Calculated properties

- TlAsTe2 in R3m: PET-OMat-S (machine-learned potential) B_0 32 GPa
- ScIrGa2 in P21/m: PET-OMAD-S (machine-learned potential) B_0 120 GPa
- TiMoGe2Si2 in F222: DFT (r2SCAN) B_0 154 GPa
- MoWSe6 in Amm2: r2SCAN+rVV10 B_0 39 GPa
- WCo4Al in P-3m1: MACE-MPA-0 (machine-learned potential) B_0 199 GPa
- MgHgZn2Te3Se in P1: DFT (PBEsol) B_0 46 GPa
- Ag5Cu in Amm2: PET-MAD-S 1.6 (machine-learned potential) B_0 92 GPa
- CsKZn2As2 in P-3m1: PET-MAD-S 1.6 (machine-learned potential) B_0 35 GPa